* monoclinic ZrO<sub>2</sub> [P2<sub>1</sub>/c], C<sub>O</sub>, charge +3, spin 1/2, on the O site with 3 Zr at a mean 2.09 Å, about C1 symmetry, nucleus: Zr with 6 O at 2.03 to 2.32 Å and 1 C at 2.48 Å, 2.48 Å from the atom with the most spin: DD-PBE0 on HSE06 geometries (remark: the isotropic part is numerically unsure by about 3 MHz; the isotropic part lacks core polarization) ⁹¹Zr isotropic hyperfine coupling constant -39.4 MHz